{"compound": "molybdenum monophosphide", "space_group": "P-6m2", "system": "Cu diffusion via vacancies, on Mo's site, paired with a vacancy of Mo", "method": "r²SCAN", "remark": "a structure wasn't relaxed in its final electronic state", "Bader atomic charge of copper in the transition-state configuration [e]": 0.41, "local magnetic moment on Cu in the transition state [μB]": 0.0, "defect relaxation volume in the saddle-point configuration [Å3]": 5.1, "closest Cu-P contact in the saddle-point configuration [angstrom]": 2.44, "closest Cu-Mo contact in the saddle-point configuration [angstrom]": 3.07}
{"compound": "one extra Cu atom in phosphosilicate glass whose P:Si atomic ratio is 1:8", "system": "charge +1, mean over cells", "method": "r²SCAN", "remark": "the glass is a bond-switching model", "Bader charge on the copper (Cu) atom before migration [e]": 0.76, "total magnetic moment in the initial state of migration [μB]": 0, "minimum Cu–neighbour separation at the beginning of the migration path [angstrom]": 1.90, "strain energy of the amorphous host at the initial state of the hop [eV]": 0.55}
{"compound": "Cu atom dissolved interstitially in amorphous InGaZnO4", "system": "charge +2, mean over cells", "method": "r²SCAN", "remark": "a learned potential made the glass", "Bader charge on the copper (Cu) atom before migration [e]": 1.14, "total magnetic moment in the initial state of migration [μB]": 1, "minimum Cu–neighbour separation at the beginning of the migration path [angstrom]": 1.89, "strain energy of the amorphous host at the initial state of the hop [eV]": 2.45}
{"compound": "Cu on Ti's site in amorphous Ti42Si8N50", "system": "mean over sites", "method": "r²SCAN", "remark": "a learned potential made the glass", "QTAIM charge of Cu [e]": 0.51, "volume enclosed by the zero-flux surfaces around Cu [Å3]": 12.5, "magnetic moment of the copper atom, m(Cu) [μB]": 0.0, "shortest Cu–X distance (X = any atom) [angstrom]": 1.93}
{"compound": "clean Cu(111)", "system": "surface Cu atom (bonded to 9 Cu, and to Cl of the adsorbate; 0.1 Å above the adsorbate-free surface's top heavy atom; one of 4 alike) beside reacted MoOCl4 (split into Cl3MoO (on Cu) and Cl (on Cu)), coverage 1.14 per nm²", "method": "r2SCAN on r2SCAN+rVV10 geometries", "remark": "other products may be lower", "Cu Bader charge (ground state) [e]": 0.11, "Bader charge of Cu with the core hole (hole charge included) [e]": 0.61, "spread of the Cu 2p3/2 initial-state shifts across like atoms (highest minus lowest) [eV]": 0.18}
{"compound": "an extra Cu atom in amorphous Nb2O5", "system": "charge +1, mean over cells' lowest sites", "method": "r²SCAN", "remark": "a learned potential made the glass", "QTAIM charge of Cu [e]": 0.83, "total magnetic moment [μB]": 0}
{"compound": "Cu atom dissolved interstitially in amorphous Na2Si2O5", "system": "charge 0, mean over cells' lowest sites", "method": "r²SCAN", "remark": "a learned potential made the glass; charge or spin leaves the guest in some cells", "QTAIM charge of Cu [e]": 0.25, "total magnetic moment [μB]": 1}
{"compound": "Cu atom dissolved interstitially in amorphous Mo2C", "system": "relaxed from the largest voids, mean over sites", "method": "r²SCAN", "remark": "a learned potential made the glass", "atoms-in-molecules (AIM) charge on Cu in its relaxed site [e]": -0.16, "VB(Cu), relaxed site [Å3]": 11.0, "Cu magmom, relaxed site [μB]": 0.0, "shortest Cu–X distance (X = any atom), relaxed geometry [angstrom]": 2.02}